Calculated properties

When Ca2Co2O5 (P2/c) is calculated with r²SCAN, the magnetic ordering (Curie) temperature is 439 K, the magnetic transition temperature from mean-field theory (MFT) is 621 K and the total magnon bandwidth W_mag is 141 meV.

When Y2PdSn4 (Amm2) is calculated with r²SCAN, the imaginary part of the dielectric constant due to interband transitions at 0.5 eV is 59, the imaginary part of the dielectric constant due to interband transitions at 0.75 eV is 30, the imaginary part of the dielectric constant due to interband transitions at 1 eV is 24, the imaginary part of the dielectric constant due to interband transitions at 1.25 eV is 24, the imaginary part of the dielectric constant due to interband transitions at 1.5 eV is 25 and the imaginary part of the dielectric constant due to interband transitions at 2 eV is 23.